| Crystal | System | Method | Remark | Proposed-path E$_{max}$ relative to infinitely separated product adsorbates [eV] |
|---|---|---|---|---|
| surface reaction SiH$_3$CH$_3$_ad → SiH$_2$CH$_3$_ad + H_ad on Si-terminated TaSi$_2$(10-12) in the presence of 6.5 coadsorbed I per nm² | lateral cell area: 1.53 nm² | rev-vdW-DF2 | this method missed its lab check on clean surfaces' barriers; an adsorbed state may be short-lived; the surface itself rearranges; the barrier may be far too high, as the path may not begin at the reactant's lowest pose; the layer rearranges into a higher form than its reference, and a lower one may exist; the search may have missed a lower arrangement of the layer; the barrier may be far too high, as the top wasn't joined to the reactant; getting through the layer probably has a higher barrier; no saddle, as the path falls straight to the products | 0.64 |
| surface reaction SiCl$_4$_ad → SiCl$_3$_ad + Cl_ad on Si-terminated Mo$_3$Si(110) in the presence of 14.8 coadsorbed F per nm² | lateral cell area: 1.35 nm² | rev-vdW-DF2 | this method missed its lab check on clean surfaces' barriers; the surface itself rearranges; the layer rearranges into a higher form than its reference, and a lower one may exist; the layer has a lower arrangement that the search missed; the barrier may be too high, as the path starts above the reactants' lowest state; may include a further rebuilding of the surface; no saddle was found on the path | 2.16 |
| Si$_2$H$_6$* ⟶ SiH$_3$SiH$_2$* + H* on a 17.7 nm⁻² Pt-precovered, Si-terminated PtSi(011) surface (b < a < c) | lateral cell area: 1.58 nm² | r2SCAN+rVV10//rev-vdW-DF2 | the same calculation in rev-vdW-DF2 missed its lab check on clean surfaces' barriers; a pose with a barely broken bond is lower; an adsorbed state may be short-lived; no saddle, as the path falls straight to the products; a reactant or product has no intact minimum | 1.53 |
| H abstraction from SiH$_4$* forming SiH$_3$* and H* on Mo(110) functionalized with 1.7 acac per nm² | 1.75 nm² cell, acac: acetylacetonate | rev-vdW-DF2 | this method missed its lab check on clean surfaces' barriers; an adsorbed state may be short-lived; the search may have missed a lower arrangement of the layer; no saddle, as the path falls straight to the products; the top lies below the separated reactants or products | 0.58 |